Calculated properties

r²SCAN gives Os at infinite dilution in OsSi24Ta11 [No. 5] a dopant heat of solution ΔH_sol of -0.12 eV, a dopant solution enthalpy ΔH_sol at the solid solubility limit of 1.32 eV, a ΔV per solute atom of -5.5 Å^3 and a solute-vacancy binding energy of 0.65 eV. r²SCAN gives Hg at infinite dilution in HgPt15Si24 [No. 156] (remark: with the Hg on Si) a dopant heat of solution ΔH_sol of 0.48 eV, a dopant solution enthalpy ΔH_sol at the solid solubility limit of 0.48 eV, a ΔV per solute atom of 7.6 Å^3 and a solute-vacancy binding energy of -0.05 eV.